DFT results

Formula; Symmetry; Method; Shear modulus [GPa]; Young's modulus [GPa]; Poisson ratio; Density [g/cm³]; Hydrostatic bulk modulus [GPa]; Universal anisotropy index
CuNiYLa; Amm2, orthorhombic; r2SCAN; 16.5; 45.3; 0.38; 6.50; 60.0; 0.38
AlC4N2H4Br3; C2/c, monoclinic; r2SCAN+rVV10; 8.6; 21.9; 0.28; 2.74; 13.7; 5.2